amorphous SiO2 surface with an OH density of 4.1 nm⁻², bis(ethylcyclopentadienyl)ruthenium adsorbed on a full inhibitor layer of benzotriazole (bound by benzotriazole + OH* → C6H4N3* + H2O; 2.1 per nm²), in-plane cell area 1.45 nm²
functional: transition-state theory on ωB97M-V//r²SCAN+rVV10
remark: not checked against measurements; one patch of a glass that a learned potential made; the slab has a lower form; with estimated vibrations
Arrhenius activation energy for molecular desorption (250 °C): 1.08 eV
log10(k_des/s⁻¹) for molecular desorption at 150 °C: 5.3
log10(k_des/s⁻¹) for molecular desorption at 250 °C: 7.8
log10(k_des/s⁻¹) for molecular desorption at 350 °C: 9.5

amorphous Si3N4 with 4.3 NH2 and 4.3 NH per nm², bis(diethylamino)silane adsorbed, 2.33 nm² cell
functional: transition-state theory on r²SCAN+rVV10
remark: not checked against measurements; one patch of a glass that a learned potential made; the slab has a lower form
Arrhenius activation energy for molecular desorption (250 °C): 0.80 eV
log10 of the frequency factor for molecular desorption in s⁻¹ at 250 °C: 18.9
log10(k_des/s⁻¹) for molecular desorption at 150 °C: 9.3
log10(k_des/s⁻¹) for molecular desorption at 250 °C: 11.2
log10(k_des/s⁻¹) for molecular desorption at 350 °C: 12.4